## cubic Rb2HgTe in Fm-3m
PET-OMat-S (machine-learned potential) results
ΔHf: -0.76 eV per atom